Computed values

Ge at the Σ13 (431)[-111] symmetric tilt grain boundary in bcc Mo, one solute atom per 1.01 nm²
functional: r2SCAN meta-GGA
remark: not checked against measurements
ΔE_seg,FS from substitutional bulk Mo, minimum-energy site on either fracture surface, negative if bound: -2.09 eV

amorphous InGaZnO4, O atom (neighbours Ga at 1.83 Å (which has 5 O), In at 2.08 Å (6 O), In at 2.25 Å (6 O)), defect-free, melt-quenched sample 3, broadened by 1 eV, energy scale aligned to the experimental peak of ZnO
functional: LAK with a full core hole on r2SCAN geometries
remark: not checked against measurements; a learned potential made the glass
O K-edge XAS peak cross-section (1st of 3 peaks): 1.20 Mb
O K-edge absorption cross section at the 2nd of 3 peaks: 0.56 Mb
absolute height of the 3rd of 3 oxygen K-edge absorption peaks: 0.59 Mb

gas-phase reaction [LuBr3]2 → 2 LuBr3
functional: a collision-limit estimate on ωB97M-V//PBE0-D3(BJ)
remark: not checked against measurements
log₁₀ of the upper-bound high-pressure-limit rate coefficient in s⁻¹ at 200 °C: -4.3
log₁₀ of the upper-bound high-pressure-limit rate coefficient in s⁻¹ at 300 °C: -0.2
log₁₀ of the upper-bound high-pressure-limit rate coefficient in s⁻¹ at 400 °C: 2.6

the first transition state in the aqueous cleavage of the Si-O bond of Si(CH3)(OH)2-OSi(OH)3 (a cluster model of a low-k organosilicate) by acid hydrolysis with H3O⁺, 3 further explicit waters, etchant at 1 mol/L, associative path; at this point: Si-O forms and H transfer
functional: B3LYP-D4/C-PCM
length of the Si–O bond to the leaving group: 1.813 Å
absolute value of the imaginary frequency: 478 cm^-1
internuclear distance of the nascent Si–O bond: 2.062 Å
∠(incoming group···central atom–leaving group): 174 deg

a Ge dangling bond (backed by two Ge and one O) near the interface of GeO2 on Ge(001), 0.9 Å into the Ge from interface 1, total charge 0, reaction: Ge-H → H in one of that atom's back bonds
functional: HISS + transition-state theory with a kT/h prefactor
remark: one path at one site in one model; the bonds that change differ from those named; not checked against measurements
common logarithm of the forward rate coefficient in s⁻¹, with zero-point correction, at 125 °C: -6.9
common logarithm of the forward rate coefficient in s⁻¹, with zero-point correction, at 400 °C: 1.4
log10(k_rev/s⁻¹) with zero-point energy correction at 125 °C: 4.3
log10(k_rev/s⁻¹) with zero-point energy correction at 400 °C: 8.1

amorphous In-Ga-Zn-O (In:Ga:Zn = 2:3:1), Ga atom (bonded to 4 O at 1.83 to 1.96 Å), sample 2, generated by quenching, no defect introduced
functional: r2SCAN with semicore states
remark: such values missed their lab check; a learned potential made the glass
gallium-71 quadrupolar coupling C_Q: 30.2 MHz

ClF3 on hydroxylated monoclinic HfO2(-111) with 2.3 terminal and 2.3 bridging OH per nm², adsorbed without dissociation, 0.76/nm²
functional: r2SCAN+rVV10
remark: not checked against measurements; partly dissociated, with a bond stretched by over 18%; at best metastable, as a reacted form is lower in r2SCAN+rVV10
adsorption energy E_ads (negative = exothermic): -2.11 eV

gaseous Be(OMe)2
functional: PBE0-D3(BJ)
Be-O bond distance, center to ligand: 1.405 Å
partial charge on the central Be from IAO population analysis: 1.67 e
central-atom Be charge from Bader charge analysis: 1.73 e